Q: What does PBEsol on HSE06 geometries give for a chromium-for-silicon substitution in 3C-SiC (3C polytype, charge +1, spin 1/2, about D2d symmetry, nucleus: Cr with 4 C at 1.89 to 1.90 Å, part of the defect and with the most spin) (remark: transition-metal guests' couplings missed their lab check; the orbital term is left out, and may be large)?
A: The Fermi contact hyperfine coupling of ⁵³Cr is 18.4 MHz and the chromium-53 anisotropic hyperfine coupling T (A∥ = a_iso + 2T) is 19.9 MHz.